Simulation summary

Compound	System	Functional	Remark	Result
free-standing (01-11) film of 6 cation layers cut from hexagonal (P-3m1) La2O3	indexed on a 3.9 × 3.9 × 6.1 Å cell, 2×1 cell, with 3 × (O replaced by NH) on each face per 55 Å² cell	r2SCAN+rVV10	not checked against measurements	mean bond length of NH bound to 3 cations (at the surface) 2.47 Å; mean Bader charge of NH bound to 3 cations (at the surface) -1.30 e; mean bond length of NH bound to 5 cations (at the surface) 2.74 Å; mean Bader charge of NH bound to 5 cations (at the surface) -1.37 e; mean bond length of O bound to 3 cations (at the surface) 2.32 Å; mean Bader charge of O bound to 3 cations (at the surface) -1.36 e
free-standing (110) film of 10 cation layers cut from zinc blende (F-43m) AlN	5 H2O adsorbed per side per 54 Å², (2×2) surface unit cell, indices of the 4.4 × 4.4 × 4.4 Å bulk cell	r2SCAN+rVV10	not checked against measurements	mean bond length of NH bound to 3 cations (at the surface) 1.88 Å; mean Bader charge of NH bound to 3 cations (at the surface) -1.62 e; mean bond length of NH2 bound to 1 cation (at the surface) 1.81 Å; mean Bader charge of NH2 bound to 1 cation (at the surface) -0.78 e; mean bond length of NH3 bound to 1 cation (at the surface) 2.03 Å; mean Bader charge of NH3 bound to 1 cation (at the surface) 0.01 e